First-principles data

DFT (r2SCAN) gives CuV2O6 [P-1] a net magnetization of 0.0 μB/atom.
DFT (r2SCAN) gives K2Ba3O4 [R-3m, rhombohedral] a net magnetization of 0.0 μB/atom.
DFT (PBEsol) predicts that Y13C62 [P-1, triclinic] has a net magnetization of 0.0 μB/atom.
DFT (r2SCAN) gives Sc6InSe2S7 [C2/m, monoclinic] a net magnetization of 0.0 μB/atom.